RPBE ΔSCF on r2SCAN+rVV10 geometries predicts that a B atom (in B2H5; bonded to 3 H and B, and to 3 Cu of the surface) of the adsorbed product of the step B2H6 → H* + B2H5* (B2H6 dissociates at its B-H bond) on clean Cu(111) surface (adsorbate coverage of 1.14 per nm²) (remark: its lab check passed, but had no case like this; the product may have lower forms) has an EB(B 1s) (EF = 0, calibrated to one experimental line) of 189.94 eV.

r2SCAN ΔSCF on r2SCAN+rVV10 geometries gives a C atom (bonded to 3 H and C; one of 4 alike) of intact adsorbed Hf(NEtMe)4 on bare W(110) (coverage 0.67 per nm²) (remark: not checked against measurements; the hole is probably overscreened in this small cell; a charge-transfer final state, so the main line may lie higher) a core-level C 1s binding-energy shift (relative to C bonded to 3 H and C in gaseous Hf(NEtMe)4, after adding the adsorbate-free surface's work function) of 0.20 eV and a final-state (screening) part of the C 1s shift (relative to C bonded to 3 H and C in gaseous Hf(NEtMe)4, after adding the adsorbate-free surface's work function) of -1.63 eV.

harmonic transition-state theory on r2SCAN+rVV10//rev-vdW-DF2 predicts that the elementary step Ir(cyclo[C(CH2)CHCHCHCH])(CHD)* → Ir(CHD)* + cyclo[C(CH2)CHCHCHCH]* over Ir(111) (chd: 1,3-cyclohexadiene) (remark: the same calculation in rev-vdW-DF2 missed its lab check on barriers; an adsorbate's ring lies on the surface, and has nearly left its metal) has a log10(kf/s⁻¹) at 200 °C of 9.9, a log10(kf/s⁻¹) at 300 °C of 10.5 and a log10(kf/s⁻¹) at 400 °C of 11.0.

HSE06-D3//r2SCAN+rVV10 gives O3 adsorbed on GaN(10-10), with one F on each top Ga and one H on each top N (coverage 1.01 per nm², intact) (remark: not checked against measurements) an electronic adsorption energy ΔE_ads, exothermic negative of -0.35 eV.

r2SCAN-D4/SMD//B3LYP-D4 gives aqueous etching of the Si-P bond in a SiF3-PH2 cluster modelling P-doped silicon by anionic HF2⁻ (3 additional explicit water molecules, 1 M etchant, associative mechanism) (remark: this method missed its lab check) a Gibbs free energy of the reactant complex relative to the separated reactants at 25 °C of 31.0 kJ mol⁻¹, a G(first intermediate, adduct) − G(separated reactants) at 25 °C of -20.8 kJ mol⁻¹, a ΔG(TS2, Si–F formation + H transfer) vs. separated reactants at 25 °C of 0.5 kJ mol⁻¹, a G_rel of intermediate 2 (adduct, 25 °C, reference: reactants at infinite separation) of -19.6 kJ mol⁻¹, a relative free energy of TS3 (2 H transfers, 25 °C, isolated reactants = 0) of -19.9 kJ mol⁻¹ and a G_rel of the 3rd intermediate (adduct, T = 25 °C, zero at isolated reactants) of -97.0 kJ mol⁻¹.

HSE06-D3(BJ)//r2SCAN+rVV10 predicts that the reaction GaCl3(g) → GaCl2* + Cl* (dissociative adsorption; GaCl2 goes to the Sb atom and Cl to the Al atom) at two bonded surface atoms (bare Al and bare Sb) on clean AlSb(110) surface (A = 1.61 nm² per surface cell) (remark: r2SCAN+rVV10 missed its lab check on barriers; the saddle may be that of another motion) has a forward reaction barrier from the adsorbed state of 0.54 eV and an apparent activation energy (TS relative to the separated reactants) of -2.21 eV.

r2SCAN+rVV10 gives the etch reaction SnF4(s) + 4 Htfac(g) → Sn(tfac)4(g) + 4 HF(g) (tfac = trifluoroacetylacetonate) of bulk solid SnF4 [I4/mmm] an energy of the overall reaction per atom removed of 1.99 eV.

r2SCAN molecular dynamics gives one impact of a neutral 25 eV Ar atom on single WS2 sheet (incident perpendicular to a 0 K slab, targeted 0.1 Å from the middle of the widest opening between the top atoms, undeflected path passing 1.73 Å from one top S atom and 1.87 Å from another, depths positive below and negative above the uppermost host atom) (remark: one trajectory, not a mean) a kinetic energy of the substrate at t = 308.9 fs of 7.14 eV.

HSE06 gives interstitial H close to the interface of Al2O3 on the In-terminated (001) surface of InP (1.7 Å into the InP from interface 2, the lower cation-terminated (001) face of InP against Al2O3, bonded to 1 P at charge +1, bonded to 1 P at charge -1) (remark: one site in one model; its depth differs with its charge; this method missed its lab check) a U_eff (q = 0) of -0.19 eV.

r2SCAN+rVV10 predicts that the band of the Hf-Cl stretch of Cl bonded to Hf (one mode per cell) at the reacting site after the step HfCl4 → HfCl3* + Cl* on Ru(0001), with a quarter layer of O in hcp hollows (2×2) (1.0 nm² cell) (remark: such values missed their lab check in r2SCAN+rVV10; the product may have lower forms) has a band position (harmonic approximation) of 363 cm⁻¹.

harmonic transition-state theory on RPBE//rev-vdW-DF2 gives CH2CHCH2* → CH2CHCH* + H* on Al/Rh-terminated RhAl(110) with 5.9 preadsorbed AlCl per nm² (in-plane cell area 1.01 nm²) (remark: an adsorbed state may be short-lived; a lower path, on which other bonds change too, may exist; only an estimate, as no saddle converged) a log10(kf/s⁻¹) at 200 °C of -0.3, a log10(kf/s⁻¹) at 300 °C of 2.1, a log10(kf/s⁻¹) at 400 °C of 3.6 and a log10 kb (s⁻¹ per site, unit coverages) at 300 °C of 13.1.

RPBE on rescaled r2SCAN geometries gives one oxygen atom introduced into the amorphous Ru80P20 structure (not ZPE-corrected, mean across cells) (remark: not checked against measurements; for H in metallic glasses such barriers are mostly above the measured ones; a learned potential made the glass) a permeation activation energy EP per atom relative to O2 gas in its triplet state of 1.13 eV.

BEEF-vdW on rev-vdW-DF2 geometries predicts that an ordered monolayer of the carboxylic acid C7HF5O2 (R-COOH → RCOO* + H*, R = pentafluorophenyl, H* on a surface anion) on unmodified WO3(001) in the monoclinic phase (remark: this kind of calculation missed its lab check; at one density or more, protons moved, so the layer isn't quite the equation's product) has a packing density with the lower energy per molecule (1.84 vs. 3.69) of 3.69 molecules/nm².

r²SCAN predicts that Os(Al) in cubic Al [Fm-3m] (remark: not checked against measurements) has a solution energy of Os relative to bulk Os of -1.32 eV.

HSE06 gives Ta(Al) in α-Al2O3 (charge +1, spin 1/2, about C1 symmetry, nucleus: Al with 6 O at 1.84 to 1.99 Å, 3.54 Å from the atom with the most spin) (remark: the isotropic part lacks core polarization) a principal ²⁷Al hyperfine coupling of smallest magnitude of 22.1 MHz, an aluminum-27 A-tensor principal value ranked second by magnitude of 22.3 MHz and a principal ²⁷Al hyperfine coupling of largest magnitude of 27.2 MHz.

r²SCAN predicts that C interstitial near the nitrided SiO2/4H-SiC interface on the polar faces (5.6 Å into the amorphous SiO2 from interface 1, the Si face, (0001), of 4H-SiC against nitrided SiO2, bonded to 1 O + 1 Si at charge +2, bonded to 1 O + 2 Si at charge -1) (remark: one site in one model; one charge is only metastable; includes a wider rearrangement of the stack; not converged with the cell's size; the same calculation in HSE06 missed its lab check) has a Fermi level above the 4H-SiC VBM at which charge states +2 and +1 have equal formation energy of -1.26 eV.